orthorhombic Sr2Mn2AsP2H [Cmcm] by HSE06 => calculated band gap 1.0 eV
hexagonal K3W2Br9 [P63/m] by HSEsol => calculated band gap 2.0 eV
trigonal Mg2Ga2O3 [P-3m1] by r2SCAN => calculated band gap 0.0 eV
rhombohedral BaLaSn2N3 [R-3m] by r2SCAN => calculated band gap 0.0 eV
tetragonal RuNb3O10 [I4/mmm] by HSE06 => calculated band gap 1.2 eV
triclinic BaMgMoO5 [P-1] by r2SCAN => calculated band gap 2.5 eV
rhombohedral LiInTe2 [R-3m] by HSE06 => calculated band gap 0.2 eV [lab value: LiInTe2 (tetragonal, I-42d): band gap 1.5 eV (direct)]
monoclinic K3LiMg2Mn2Zn7P8Te [Cm] by HSE06 => calculated band gap 1.6 eV